According to a tunnelling model on HSE06 + spin-orbit coupling, the P_Si defect with 1 Ti and 4 Si in its coordination shell at site 5 in plane 1 of the Si/a-Ti₀.₅₀Si₀.₅₀ junction (wide sample 6) has a log10(ρc [Ω·cm²]) of -9.06. At the a tunnelling model on HSE06 + spin-orbit coupling level, As_Ge on the film side of the a-Ti₀.₅₀(Si,Ge)0.50/Si₀.₅Ge₀.₅ interface (site 3, coordinated by 1 Ti and 3 Si, sample 7) shows a log10(ρc [Ω·cm²]) of -8.92. According to a tunnelling model on r2SCAN (VASP, unrelaxed), the sulfur dopant replacing silicon at site 1 of atomic plane 2 (coordinated by 4 Si) at the interface between silicon and amorphous Ti₀.₅₀Si₀.₅₀, sample 14 has a log10(ρc [Ω·cm²]) of -9.44. According to a tunnelling model on HSE06 + spin-orbit coupling, the Al-for-Ge substitution at plane 3, site 4 (3 Ge + 1 Si coordination) in a-Ti₀.₆₂(Si,Ge)0.38-on-Si₀.₅Ge₀.₅ contact sample 2 has a log10(ρc [Ω·cm²]) of -9.28. At the a tunnelling model on r2SCAN (our DFT code, on VASP's structure) level, B substituting for Si in plane 3 (site 1, 4 Si neighbors) at the a-Ti₀.₅₀Si₀.₅₀/Si interface, wide sample 1 shows a log10(ρc [Ω·cm²]) of -8.78. According to a tunnelling model on HSE06 + spin-orbit coupling, the B-for-Ge substitution at plane 4, site 3 (3 Ge + 1 Si coordination) in a-Ti₀.₅₀(Si,Ge)0.50-on-Si₀.₅Ge₀.₅ contact sample 3 has a log10(ρc [Ω·cm²]) of -9.34.